First-principles data

1. HfZrO$_{4}$ in Pc, Al–W defect pair ($\mathrm{Al_{Zr}}$–$\mathrm{W_{Hf}}$), polar orthorhombic phase, Hf and Zr in alternate (001) planes, charge -2, spin 3/2, about C1 symmetry, nucleus: O with 1 Hf at 2.10 Å, 1 W at 2.10 Å and 1 Zr at 2.11 Å, 2.1 Å from the atom with the most spin: DD-PBE0 on HSE06 geometries (remark: the sign means little, as η is near 1) quadrupole coupling eQVzz/h of ¹⁷O -2.18 MHz
2. A-type La$_{2}$O$_{3}$, Hf–Zr defect pair ($\mathrm{Hf_{La}}$–$\mathrm{Zr_{La}}$), charge +1, spin 1/2, about Cs symmetry, nucleus: O with 1 Zr at 2.07 Å and 3 La at 2.40 to 2.44 Å, 2.07 Å from the atom with the most spin, mean of 2 alike: DFT-HSE06 (remark: this charge is never the stable one; the sign means little, as η is near 1) quadrupole coupling eQVzz/h of ¹⁷O -0.62 MHz, field-gradient asymmetry η 0.93
3. MgO, substitutional Pd impurity at the Mg site ($\mathrm{Pd_{Mg}}$), charge -1, spin 1/2, about D4h symmetry, nucleus: O with 5 Mg at 1.99 to 2.12 Å and 1 Pd at 2.24 Å, 2.24 Å from the atom with the most spin, mean of 4 alike: r2SCAN on HSE06 geometries quadrupole coupling eQVzz/h of ¹⁷O -1.31 MHz, net spin on the atom (in its Voronoi cell) 0.064 electrons
4. cubic Y$_{2}$O$_{3}$ in Ia$\bar{3}$, Zr–H defect pair ($\mathrm{Zr_{Y}}$–$\mathrm{H_{i}}$), charge -1, spin 1/2, on the Y site with 6 O at a mean 2.28 Å, about C1 symmetry, nucleus: O with 1 Zr at 2.18 Å and 3 Y at 2.25 to 2.30 Å, 2.18 Å from the atom with the most spin: r2SCAN on HSE06 geometries quadrupole coupling eQVzz/h of ¹⁷O -1.19 MHz, net spin on the atom (in its Voronoi cell) 0.060 electrons
5. alpha-Al$_{2}$O$_{3}$, interstitial Pt atom ($\mathrm{Pt_{i}}$), charge -1, spin 1/2, about C1 symmetry, nucleus: O with 3 Al at 1.81 to 1.94 Å and 1 Pt at 2.23 Å, 2.23 Å from the atom with the most spin: r2SCAN on HSE06 geometries (remark: this charge is never the stable one) quadrupole coupling eQVzz/h of ¹⁷O 2.20 MHz, net spin on the atom (in its Voronoi cell) 0.142 electrons
6. monoclinic Ga$_{2}$O$_{3}$, Cl–Zn defect pair ($\mathrm{Cl_{O}}$–$\mathrm{Zn_{Ga}}$), charge +1, spin 1/2, on the Ga site with 4 O at a mean 1.84 Å and the O site with 3 Ga at a mean 1.91 Å, about C1 symmetry, nucleus: O with 2 Ga at 1.90 to 2.01 Å and 1 Zn at 1.93 Å, with the most spin: r2SCAN on HSE06 geometries quadrupole coupling eQVzz/h of ¹⁷O -6.35 MHz, net spin on the atom (in its Voronoi cell) 0.560 electrons
7. rutile GeO$_{2}$, Al–Ga defect pair ($\mathrm{Al_{Ge}}$–$\mathrm{Ga_{Ge}}$), charge 0, spin 1, about Cs symmetry, nucleus: O with 1 Ge at 1.95 Å, 1 Al at 2.00 Å and 1 Ga at 2.06 Å, with the most spin: r2SCAN on HSE06 geometries quadrupole coupling eQVzz/h of ¹⁷O -9.82 MHz, net spin on the atom (in its Voronoi cell) 0.724 electrons
8. 4H-SiC in P6$_{3}$mc, Mg–O defect pair ($\mathrm{Mg_{Si}}$–$\mathrm{O_{i}}$), 4H polytype, charge -1, spin 1/2, on the quasi-cubic site of Si, about Cs symmetry, nucleus: O with 1 C at 1.35 Å, 1 Si at 1.63 Å and 1 Mg at 1.94 Å, part of the defect, 1.35 Å from the atom with the most spin: r2SCAN on HSE06 geometries quadrupole coupling eQVzz/h of ¹⁷O -7.78 MHz, net spin on the atom (in its Voronoi cell) 0.092 electrons